formula, symmetry, system, theory, remark, result
ZrPdGe, P2_1/m, -, PET-OMAD-S (machine-learned potential), -, formation energy -0.98 eV per atom
Hf3C2N, P-3m1, "neutral nitrogen monovacancy (V_{N}), 54-atom supercell, elemental reference states", rMS-RPBEl, doubtful: it includes the strain energy of another functional's geometry, formation energy 2.82 eV
ordered Cs0.75Na0.25Te, Immm, "(010) facet, 12.9 Å thick film", HSE06, -, calculated smallest direct gap 0.767 eV
Rb2FeSe2O6, R-3m, "neutral Fe-on-Se antisite, 44-atom cell", PBEsol, -, calculated gap between filled and empty levels 0.000 eV
Mg2TiO4, Pbam, "Nb substituting for Ti, 1 in 4", HSE06, -, calculated widest gap near the Fermi level 2.971 eV; calculated gap between filled and empty levels 0.047 eV; largest spin moment on one atom 0.580 μB
NbW2AlN4, P3m1, -, PET-OMat-S (machine-learned potential), -, formation energy -0.54 eV per atom
Pd12SnBiAs2, P2/m, -, PBEsol, -, calculated band gap 0.00 eV
cinnabar (HgS), P3221, "Re substituting for Hg, 1 in 12", r2SCAN+rVV10, -, lattice constant a 3.980 Å; lattice constant c 9.647 Å; mean distance from the doped site to its 2 nearest neighbours 2.351 Å; change in volume per atom -4.805 %